rev-vdW-DF2 gives the reaction CH3C(CH)C(CH2)CH2* + O* → CH3C(C)C(CH2)CH2* + OH* on Ru(10-15) a C-H bond length in the transition state (breaking bond) of 1.37 angstrom, a H–O distance in the transition state, forming bond of 1.32 angstrom, a ν_imag of the transition state (magnitude, slab frozen) of 1504 cm-1, a total net Bader charge of the adsorbed species in the TS geometry of -1.40 e and an E_ZPE(TS) − E_ZPE(IS) of -0.16 eV.